InCu3Au4Sn4 (C2/m) | PBEsol | bulk modulus 93 GPa
TiAuZn2 (Fm-3m) | PET-OMAD-S (machine-learned potential) | lowest optical phonon at the zone centre (negative if imaginary) 124.7 cm⁻¹
Ba₇OSb₄ (C2/m, No. 12), (001) slab, film thickness 9.7 Å | HSE06 | mean distance to the nearest neighbour 3.129 Å | distance between the film's outermost nuclei 8.455 Å | shortest distance between two atoms 2.425 Å
RuY₈ (P6̄2m, No. 189), neutral V_{Y} (14-fold site), yttrium-rich, 27 atoms/cell | r²SCAN | defect formation energy 2.56 eV
BaCoO₂ (P3₁21, No. 152), (101̄0) slab, film thickness 16.4 Å | PBEsol | work function 3.08 eV
SeTa₂ (P4/nmm, No. 129), Na_{Ta} (13-fold site), 1 in every 16 substituted | HSE06 | density of states within about 0.4 eV of the Fermi level 0.331 states/eV per atom
AgAl (C2/m, No. 12), (100) slab, film thickness 4.1 Å | r²SCAN (remark: doubtful) | density of states within about 0.2 eV of the Fermi level 0.431 states/eV per atom
RuSiTa (P2₁/m, No. 11), neutral V_{Ta} (next to 7 Ru and 5 Si), calculated in a cell of 36 atoms | HSE06 | density of states within about 0.4 eV of the Fermi level 0.462 states/eV per atom
Ba6AgN (R-3), neutral N vacancy, 32-atom cell, from the pure elements | r²SCAN | defect formation energy 1.56 eV
As₄Hf₄Ir₃Rh (P4̄3m, No. 215) | r²SCAN | volume 18.7 Å³ per atom
Al₄BaO₇ (P6₃/m, No. 176) | MACE-MPA-0 (machine-learned potential) | volume 12.0 Å³ per atom
ordered InP₀.₈Sb₀.₂ (Imm2, No. 44), (100) slab, film thickness 8.5 Å | sX-LDA | electron affinity 4.05 eV
Ag₂Al (P2₁/m, No. 11), (010) slab, film thickness 7.5 Å | HSE06 | density of states within about 0.2 eV of the Fermi level 0.227 states/eV per atom
ordered Hf₀.₅Zr₀.₅Mo₂O₈ (C2, No. 5) | r²SCAN (remark: doubtful) | hole mass (harmonic mean over directions) 2.100 m_e
Cu3Au-type MnPt₃, (311) slab, film thickness 3.5 Å | HSE06 | work function 4.81 eV
As₂In₆P₃Sb (P1, No. 1), neutral P_{As} (site 1 of 2), calculated in a cell of 36 atoms | r2SCAN+D4 | theoretical widest gap near the Fermi level 0.445 eV | theoretical gap between filled and empty levels 0.445 eV
CaLa2Ni2 (Cmmm), (100) surface, 8.3 Å film | r²SCAN | mean distance to the nearest neighbour 2.649 Å | distance between the film's outermost nuclei 6.872 Å | shortest distance between two atoms 2.366 Å
beryllium selenide (P4/nmm, No. 129), neutral Hᵢ, calculated in a cell of 64 atoms | r2SCAN+D3(BJ) (remark: doubtful) | largest spin moment on one atom 0.650 μB
HfS₃SeTa (Pm, No. 6), isolated sheet, layer count 1 | TM (remark: doubtful: it includes the strain energy of another functional's geometry) | energy of formation -1.25 eV per atom
Bi₃STe₂ (P3̄m1, No. 164), Br_{Te} (6-fold site), 1 in every 12 substituted | rVV10 | substitution energy -0.68 eV
Zn2Sn2PBi2Sb (P1) | vdW-DF3-opt1 (remark: doubtful: it includes the strain energy of another functional's geometry) | energy of mixing from Zn2Sn2PSb3 and Zn2Sn2PBi3 in the C2 structure -0.666 meV/atom
ordered CdSn₀.₅Ge₀.₅P₀.₅Sb₁.₅ (P1, No. 1) | r²SCAN | mean distance from Ge to its 4 nearest neighbours 2.587 Å
O₄WZn₂ (C2/c, No. 15), (001) slab, film thickness 6.5 Å | PBEsol (remark: doubtful: the cells may differ in a second way, such as a distortion that only some of them made, so their differences needn't come from the stated change) | electron affinity 3.65 eV
BaRuY₃ (P6₃/mmc, No. 194), neutral V_{Ba}, vs. pure elements, 30 atoms/cell | r2SCAN+D3(BJ) (remark: doubtful: it includes the strain energy of another functional's geometry) | defect formation energy 1.82 eV
ordered MoS₀.₅Se₁.₅ (Pmc2₁, No. 26), isolated sheet, layer count 1 | r2SCAN+D3(BJ) (remark: doubtful) | ionization potential 5.85 eV
La2PdNiSb2 (P-6m2), (11-20) surface, 4.5 Å film | HSE06 | ionization potential 4.30 eV
Ag₄BaPd₂ (I4/mmm, No. 139) | PBEsol | energy of formation -0.17 eV per atom
powellite (calcium molybdate), Cr_{Ca}, 1 in every 4 substituted | HSE06 | lattice constant a 5.192 Å | lattice constant c 11.53 Å | mean distance from the doped site to its 8 nearest neighbours 2.471 Å | change in volume per atom -1.414 %
NbTi3O8 (Pmm2) | PBEsol | density of states within about 0.4 eV of the Fermi level 0.482 states/eV per atom
Sc2MnPd9 (P4/mmm), Hf substituting for Sc, 1 in 4 | r²SCAN | density of states within about 0.4 eV of the Fermi level 0.677 states/eV per atom | spin polarisation near the Fermi level -1.80 % | net spin moment of the cell 9.504 μB | largest spin moment on one atom 4.247 μB
H₁₆Mg₇Ti (Fm3̄m, No. 225), neutral V_{Mg} (site 1 of 2), vs. pure elements, 24 atoms/cell | LAK (remark: doubtful: it includes the strain energy of another functional's geometry) | defect formation energy 1.77 eV
palladium selenite (C2/m, No. 12), isolated sheet, 3-layer stack | HISS | electron affinity 3.65 eV